Calculated properties

Task: estimate the PBEsol result for aluminum nitride (AlN) (space group P6<sub>3</sub>/mmc) (-0.75% uniaxial strain parallel to [11-20]).
Answer: unit cell dimension a 2.837 Å, c-axis lattice parameter 4.859 Å, theoretical density 4.038 g/cm³, average nearest-neighbor distance ⟨d<sub>NN</sub>⟩ 2.032 Å, shortest N–X distance (X in the first shell) 2.032 Å and d<sub>max</sub> from N to its first coordination shell 2.044 Å
In the lab, unstrained AlN (wurtzite, P63mc) shows a density of 3.3 g/cm³ (298 K).

Q: What does MACE-MPA-0+D3(BJ) (machine-learned potential) give for SrPbZr2O6 (space group Pmm2)?
A: The E<sub>f</sub> is -3.0 eV/atom.

Task: estimate the PBE+D3(BJ) result for YLuCl6 (space group C2) (-1% uniaxial strain along [100]).
Answer: mean atomic volume 29 Å3/atom

Task: estimate the PBEsol result for Al6PAs5 (space group P3m1).
Answer: K<sub>0</sub> 75 GPa

Task: estimate the PBEsol result for Zn2SeTe (space group P-4m2) (+1% biaxial strain in the (100) plane, other dimensions held).
Answer: average nearest-neighbor distance ⟨d<sub>NN</sub>⟩ 2.520 Å, shortest Te–X distance (X in the first shell) 2.614 Å and d<sub>max</sub> from Te to its first coordination shell 2.619 Å

Q: What does PBEsol give for C1 N1 Nb1 Ta1 (space group P4/mmm) (under biaxial strain of +1.2% in the (100) plane)?
A: The density of states within about 0.2 eV of the Fermi energy is 0.394 states/eV per atom, the mean carrier speed at the Fermi energy is 8.469 10⁵ m/s, the strain-induced change in total energy is 5.800 meV/atom and the average in-plane stress (tensile positive) is 7.457 GPa.

Q: What does r2SCAN give for Ba1 O6 Pb1 Sr1 Ti1 (space group Pmm2) (under biaxial strain of +2.4% in the (001) plane)?
A: The d<sub>max</sub> from Ba to its first coordination shell is 3.063 Å and the strain along the (001) plane normal is -2.039 %.

Task: estimate the PBE+D3(BJ) result for BiSbTe3 (space group R-3m) (R-3m order with 33% unlike pairs).
Answer: mean atomic volume 33 Å3/atom